Simulation summary

The (001) surface of V2PtNi8 (space group C2/m) (10.8 Å film) was studied in GGA-PBEsol, where its E$_{surf}$ equals 2.85 J m-2. Within HSE12s, the (010) face of Si1 V5 (space group Cmmm) (6.1 Å film) (remark: doubtful: it includes the strain energy of another functional's geometry) is found to have an E$_{surf}$ of 3.36 J m-2. The (001) face of Ag1 Sr1 Te3 V1 (space group P2$_{1}$/m) (9.4 Å film) was studied in LDA (remark: doubtful: it includes the strain energy of another functional's geometry), where its E$_{surf}$ equals 0.50 J m-2. Within LDA, the (110) surface of MnAl4 (space group I4/m) (8.8 Å film) (remark: doubtful: it includes the strain energy of another functional's geometry) is found to have an E$_{surf}$ of 1.63 J m-2. The (11-20) surface of Mg2Pd3Sn2 (space group R3m) (9.0 Å film) was studied in r²SCAN, where its E$_{surf}$ equals 0.99 J m-2. The (001) surface of LiLuF4 (space group I41/a) (10.5 Å film) was studied in HISS+SOC (remark: doubtful: it includes the strain energy of another functional's geometry), where its E$_{surf}$ equals 0.74 J m-2. Within vdW-DF2, the (10$\bar{1}$0) face of Ga1 In1 Ni4 Zr2 (space group P$\bar{3}$m1) (10.8 Å film) (remark: doubtful: it includes the strain energy of another functional's geometry) is found to have an E$_{surf}$ of 1.57 J m-2. Within r²SCAN, the (010) face of Al2 Ga3 P5 (space group Imm2) (9.6 Å film) is found to have an E$_{surf}$ of 0.89 J m-2. The (110) surface of Ge4C (space group C2/m) (14.4 Å film) was studied in AM05 (remark: doubtful: it includes the strain energy of another functional's geometry), where its E$_{surf}$ equals 0.89 J m-2. The (100) surface of In4AlAs5 (space group I-4) (9.5 Å film) was studied in BEEF-vdW (remark: doubtful: it includes the strain energy of another functional's geometry), where its E$_{surf}$ equals 0.67 J m-2. Within SevenNet-0 (machine-learned potential), the (110) surface of V2MoMn (space group F-43m) (4.2 Å film) is found to have an E$_{surf}$ of 2.94 J m-2. The (100) surface of BaWFeP2 (space group I-4m2) (3.8 Å film) was studied in LDA (remark: doubtful: it includes the strain energy of another functional's geometry), where its E$_{surf}$ equals 1.57 J m-2. Within HSEsol, the (100) face of In5 Ti2 (space group P4/mbm) (5.0 Å film) (remark: doubtful: it includes the strain energy of another functional's geometry) is found to have an E$_{surf}$ of 1.38 J m-2. The (010) face of Br1 F2 Na1 Sn1 (space group P2$_{1}$/m) (6.1 Å film) was studied in GGA-PBEsol, where its E$_{surf}$ equals 0.22 J m-2. Within PET-OMat-S (machine-learned potential), the (010) face of Co1 Sn4 (space group Ccce) (5.7 Å film) is found to have an E$_{surf}$ of 0.41 J m-2. The (10-10) surface of Y2RhGa3 (space group P63/mmc) (14.2 Å film) was studied in r²SCAN+rVV10, where its E$_{surf}$ equals 1.33 J m-2. Within vdW-DF2, the (100) face of As1 Ba1 Bi1 Cu1 (space group P4/nmm) (8.7 Å film) (remark: doubtful: it includes the strain energy of another functional's geometry) is found to have an E$_{surf}$ of 0.32 J m-2. Within HSE03, the (010) surface of LuWO4 (space group P2/c) (16.4 Å film) (remark: doubtful: it includes the strain energy of another functional's geometry) is found to have an E$_{surf}$ of 0.63 J m-2. The (100) surface of Mg3ZnO4 (space group Imm2) (3.5 Å film) was studied in r²SCAN+D3(BJ), where its E$_{surf}$ equals 1.45 J m-2. The (110) face of Ag5 Ga4 (space group I4/mmm) (21.0 Å film) was studied in WC (remark: doubtful: it includes the strain energy of another functional's geometry), where its E$_{surf}$ equals 0.68 J m-2. Within vdW-DF3-opt2, the (110) face of Ba2 O7 V2 (space group C2/m) (12.3 Å film) (remark: doubtful: it includes the strain energy of another functional's geometry) is found to have an E$_{surf}$ of 0.46 J m-2. Within MACE-MPA-0 (machine-learned potential), the (10$\bar{1}$0) face of Ga3 Ir1 Y2 (space group P6$_{3}$/mmc) (14.1 Å film) is found to have an E$_{surf}$ of 1.14 J m-2. The (110) face of Ga1 In1 Ir2 (space group P4/mmm) (6.3 Å film) was studied in GGA-PBEsol, where its E$_{surf}$ equals 1.74 J m-2. Within GGA-PBEsol, the (101) face of Ir5 Nb1 Ta4 (space group P4/mmm) (11.3 Å film) is found to have an E$_{surf}$ of 3.17 J m-2.